DFT results

* H-terminated Si(100)-(2×1) with one H per dimer atom, reaction Si-H* + Zr(NEtMe)4 → Si-Zr(NEtMe)3* + HNEtMe (ligand exchange on a hydrogen-ended surface), 1.18 nm² supercell: r2SCAN+rVV10 (remark: crowded by its periodic images; the saddle covers only part of the step) zero-point energy correction to the activation barrier from the adsorbed state -0.04 eV, ΔZPE (separated reactants → transition state) -0.04 eV
* bare, siloxane-bridged (0001) surface of α-quartz SiO₂, reaction SiH(NMe2)3 → SiH(NMe2)2* + NMe2* (dissociative adsorption), 1.44 nm² supercell: r2SCAN+rVV10 zero-point energy correction to the activation barrier from the adsorbed state 0.01 eV, ΔZPE (separated reactants → transition state) 0.01 eV, zero-point energy correction to the adsorption energy before reaction 0.00 eV
* bare Ge(100)-p(2×2), buckled-dimer reconstruction, reaction ZnEt* → Zn* + Et* (further dissociation; following ZnEt2 → ZnEt* + Et*; the grafted Zn is bonded to one Ge of the surface), 1.28 nm² surface cell: r2SCAN+rVV10 ZPE contribution to the activation energy -0.02 eV, zero-point vibrational energy (ZPVE) correction to the reaction energy 0.02 eV